DFT results

Within rev-vdW-DF2//r²SCAN+rVV10, the reaction Zn-O-H* + Hf(NMe2)4 → Zn-O-Hf(NMe2)3* + HNMe2 (next cycle's ligand exchange; following O-H* + ZnMe2 → O-ZnMe* + CH4 and then O-ZnMe* + H2O → O-Zn(OH)* + CH4; the grafted Zn is bonded to one O and one OH of the surface) on α-cristobalite SiO2(101) with 4.9 single silanols per nm² (1.63 nm² cell) (remark: not checked against measurements) is found to have an adsorption energy of the reactant before it reacts (negative values mean binding) of -1.75 eV, a reaction energy after desorption of the gaseous product, relative to the separated reactants of -1.36 eV, an energy of the adsorbed products relative to the separated reactants, before desorption of -2.52 eV and an energy cost of desorbing the gaseous product from the surface of 1.16 eV.
Within RPBE//r²SCAN+rVV10, the etch step (*Si)3SiF + HF(g) → (*Si)2SiF2 + *SiH (HF breaking the Si-Si back bond) on Si(111), with one H on each top Si atom (1.15 nm² cell) (remark: not checked against measurements) is found to have a ΔE_ads before reaction (negative if bound) of -0.09 eV and a product energy with respect to the separated reactants of -0.04 eV.